First-principles data

Crystal	Case	Theory	Remark	Result
SiH2(NEt2)2 adsorbed on bare bixbyite In2O3(111)	coverage 0.56 per nm², intact	r2SCAN+rVV10	not checked against measurements; at best metastable, as a reacted form is lower in r2SCAN+rVV10	E$_{ad}$ (negative values indicate attraction to the surface) -2.18 eV
adsorbed CHF$_3$ on rutile SnO$_2$(110) after fluorination to 4.7 terminal plus 4.7 bridging F per nm²	coverage 0.78 per nm², intact	rev-vdW-DF2//r2SCAN+rVV10	not checked against measurements; depends on the slab's thickness	E$_{ad}$ (negative values indicate attraction to the surface) -0.24 eV
SiMe3Cl adsorbed on zinc-blende ZnS(110), with one H2S for each top Zn, a third of them split into SH and H	coverage 0.82 per nm², intact	ωB97M-V//r2SCAN+rVV10	not checked against measurements	E$_{ad}$ (negative values indicate attraction to the surface) -0.51 eV
Al(N(CH3)2)2(acac) adsorbed on Al-terminated Ni2Al3(10-11)	acac: acetylacetonate	optB88-vdW//rev-vdW-DF2	the same calculation in rev-vdW-DF2 missed its lab check	adsorption energy, with more negative values meaning stronger binding -3.73 eV; formation energy E$_f$ with respect to solid aluminum and gaseous CH$_4$, H$_2$O, NH$_3$ and H$_2$ 2.60 eV
Al(CH$_3$)$_3$(ads) on (Al,Co)-terminated CoAl(110) with CO(ads) already present at 6.6 nm⁻²	0.91 nm² cell	r2SCAN+rVV10//rev-vdW-DF2	the same calculation in rev-vdW-DF2 missed its lab check on clean surfaces; an adsorbed state may be short-lived; the slab's lower magnetic state isn't used	adsorption energy, with more negative values meaning stronger binding -0.83 eV
CH$_3$CH$_2$OH on I-precovered Mo(110) (5.3 I/nm²)	1.12 nm² cell	optB88-vdW//rev-vdW-DF2	the same calculation in rev-vdW-DF2 missed its lab check on clean surfaces; the layer rearranges into a higher form than its reference, and a lower one may exist	adsorption energy, with more negative values meaning stronger binding -0.85 eV; weakening of adsorption relative to the clean surface (positive if weaker) 0.11 eV
SiMe3Cl adsorbed on AlN(10-10), with one OH on each top Al and one H on each top N	coverage 1.08 per nm², intact	RPBE-D3//r2SCAN+rVV10	not checked against measurements; the surface is metastable, as it has a lower form	E$_{ad}$ (negative values indicate attraction to the surface) -0.43 eV
AlMe2(OiPr) adsorbed on hydroxylated monoclinic HfO2(001), with 7.6 bridging OH per nm²	coverage 0.95 per nm², intact	rev-vdW-DF2//r2SCAN+rVV10	not checked against measurements; counts from the monomer, though the vapour can be largely dimers	E$_{ad}$ (negative values indicate attraction to the surface) -2.39 eV
MoO$_2$Cl$_2$ adsorbate on Si(111) with a complete Si–F termination layer	coverage 0.87 per nm², intact	r2SCAN+rVV10	not checked against measurements; an idealized termination	E$_{ad}$ (negative values indicate attraction to the surface) -0.46 eV
CH$_3$OH on the Ru(0001) surface at a trimethylenemethane precoverage of 2.9 nm⁻²	1.02 nm² cell, tmm: trimethylenemethane	rev-vdW-DF2	this method missed its lab check on clean surfaces	adsorption energy, with more negative values meaning stronger binding -0.26 eV
Zn(C$_2$H$_5$)$_2$* on C$_2$H$_5$-precovered Rh(111), 5.0 C$_2$H$_5$ nm⁻²	1.01 nm² cell	r2SCAN+rVV10//rev-vdW-DF2	the same calculation in rev-vdW-DF2 missed its lab check on clean surfaces; an adsorbed state may be short-lived; only a state on top of the layer, and a chemisorbed one may have been missed; the slab's lower magnetic state isn't used	adsorption energy, with more negative values meaning stronger binding -0.64 eV
ZrCp(NMe2)3 adsorbed on GaN(0001), with OH on three in four of the top Ga atoms and H2O on the rest	coverage 0.95 per nm², intact	RPBE-D3//r2SCAN+rVV10	not checked against measurements; the slab has an unscreened polarization field; the surface is metastable, as it has a lower form	E$_{ad}$ (negative values indicate attraction to the surface) -0.77 eV
Al(N(CH3)2)3 adsorbed on Al-terminated θ-CuAl2(001) precovered with 2.2 hfac per nm²	1.83 nm² cell, hfac: hexafluoroacetylacetonate	RPBE//rev-vdW-DF2	the same calculation in rev-vdW-DF2 missed its lab check on clean surfaces; the surface itself rearranges; the layer rearranges into a higher form than its reference, and a lower one may exist; the layer has a lower arrangement that the search missed; the search may have missed a lower arrangement of the layer	adsorption energy, with more negative values meaning stronger binding 1.63 eV
InMe3 adsorbed on graphite(0001)	coverage 0.77 per nm², intact	RPBE-D3//r2SCAN+rVV10	not checked against measurements	E$_{ad}$ (negative values indicate attraction to the surface) -0.57 eV
Ir(EtCp)(CO)2 adsorbed on Ir(111) precovered with 5.6 CO per nm²	1.61 nm² cell	optB88-vdW//rev-vdW-DF2	the same calculation in rev-vdW-DF2 missed its lab check on clean surfaces	adsorption energy, with more negative values meaning stronger binding -2.71 eV
SiH$_3$CH$_3$ adsorbed on I-precovered (6.5 nm⁻²) Si-terminated TaSi$_2$(10-12)	1.53 nm² cell	rev-vdW-DF2	this method missed its lab check on clean surfaces; the surface itself rearranges; an adsorbed state may be short-lived	adsorption energy, with more negative values meaning stronger binding -0.26 eV
Si$_2$H$_6$ adsorbed at 5.7 CO nm⁻² precoverage on the Ni-terminated δ-Ni$_2$Si(100) surface (axes b<a<c)	1.05 nm² cell	rev-vdW-DF2	this method missed its lab check on clean surfaces; an adsorbate has partly split; it may split as it lands	adsorption energy, with more negative values meaning stronger binding -1.51 eV; weakening of adsorption relative to the clean surface (positive if weaker) 1.49 eV
SiCl$_4$/CH$_3$-covered tetragonal WSi$_2$(112) (Si-terminated, 4.8 CH$_3$/nm²)	1.24 nm² cell	optB88-vdW//rev-vdW-DF2	the same calculation in rev-vdW-DF2 missed its lab check on clean surfaces	adsorption energy, with more negative values meaning stronger binding -0.36 eV; weakening of adsorption relative to the clean surface (positive if weaker) 0.16 eV
Si2Cl6 adsorbed on Si-terminated CoSi2(111) precovered with 3.6 CO per nm²	1.12 nm² cell	RPBE//rev-vdW-DF2	the same calculation in rev-vdW-DF2 missed its lab check on clean surfaces	adsorption energy, with more negative values meaning stronger binding 0.38 eV; weakening of adsorption relative to the clean surface (positive if weaker) 0.01 eV
SiCl$_4$ adsorbed on the Si-terminated NiSi$_2$(111) surface precovered with 15.6 Si atoms/nm²	1.15 nm² cell	r2SCAN+rVV10//rev-vdW-DF2	the same calculation in rev-vdW-DF2 missed its lab check on clean surfaces	adsorption energy, with more negative values meaning stronger binding -0.37 eV; weakening of adsorption relative to the clean surface (positive if weaker) 0.05 eV
HCl adsorbed on η2-CuAl(001) terminated by Al and Cu (axes b < c < a)	-	optB88-vdW//rev-vdW-DF2	the same calculation in rev-vdW-DF2 missed its lab check	adsorption energy, with more negative values meaning stronger binding -0.35 eV
SiMe3Cl adsorbed on α-cristobalite SiO2(101) with 4.9 Si-H per nm²	coverage 0.61 per nm², intact	HSE06-D3//r2SCAN+rVV10	not checked against measurements	E$_{ad}$ (negative values indicate attraction to the surface) -0.44 eV
SiF$_4$ on unpassivated GaAs(110)	coverage 0.74 per nm², intact	ωB97M-V//r2SCAN+rVV10	the same calculation in r2SCAN+rVV10 missed its lab check	E$_{ad}$ (negative values indicate attraction to the surface) -0.41 eV
GaMe3 adsorbed on fluorinated wurtzite ZnO(0001), with 5.6 bridging F per nm²	coverage 0.92 per nm², intact	RPBE-D3//r2SCAN+rVV10	not checked against measurements; the slab has an unscreened polarization field	E$_{ad}$ (negative values indicate attraction to the surface) -1.17 eV
OH adsorbed on bare tetragonal SrTiO3(001), TiO2-ended	coverage 0.83 per nm², intact	HSE06-D3//r2SCAN+rVV10	not checked against measurements; the program warned about an electronic state; a self-trapped state could be lower; the gap nearly closes, so it's sensitive to the cell and method; the real surface's reconstruction is left out	E$_{ad}$ (negative values indicate attraction to the surface) -1.33 eV
RhCl3 adsorbed on a MnP-type RhSi(011) slab (axes b < a < c), Si-terminated and precovered with 12.6 Si per nm²	supercell area of 1.58 nm²	optB88-vdW//rev-vdW-DF2	the same calculation in rev-vdW-DF2 missed its lab check on clean surfaces; the surface itself rearranges; the layer rearranges into a higher form than its reference, and a lower one may exist; it may split as it lands; the search may have missed a lower arrangement of the layer	adsorption energy, with more negative values meaning stronger binding -6.02 eV
Pt(MeCp)Me3 adsorbed on bare rutile TiO2(110)	coverage 0.87 per nm², intact	rev-vdW-DF2//r2SCAN+rVV10	not checked against measurements; depends on the slab's thickness	E$_{ad}$ (negative values indicate attraction to the surface) -0.94 eV
InMe3 adsorbed on bare α-Al2O3(1-102)	coverage 0.82 per nm², intact	HSE06-D3//r2SCAN+rVV10	not checked against measurements	E$_{ad}$ (negative values indicate attraction to the surface) -1.93 eV
CoCp(CO)2 adsorbed on Co/Si-terminated CoSi(100) precovered with 1.9 (Cp) per nm²	1.56 nm² cell	optB88-vdW//rev-vdW-DF2	the same calculation in rev-vdW-DF2 missed its lab check on clean surfaces; an adsorbed state may be short-lived	adsorption energy, with more negative values meaning stronger binding -2.01 eV; weakening of adsorption relative to the clean surface (positive if weaker) 0.26 eV
Pd(111) with adsorbed B$_2$H$_6$ and no other surface species or termination layer	coverage 0.95 per nm², intact	rev-vdW-DF2	the same calculation in r2SCAN+rVV10 missed its lab check; at best metastable, as a reacted form is lower in r2SCAN+rVV10	E$_{ad}$ (negative values indicate attraction to the surface) -0.70 eV
HMe-amd adsorbed on Ni/Si-terminated NiSi(010) (axes b < a < c)	HMe-amd: N,N'-dimethylacetamidine	optB88-vdW//rev-vdW-DF2	the same calculation in rev-vdW-DF2 missed its lab check	adsorption energy, with more negative values meaning stronger binding -2.34 eV; ΔE$_f$ (vs. CH$_4$(g), NH$_3$(g), H$_2$(g)) 2.15 eV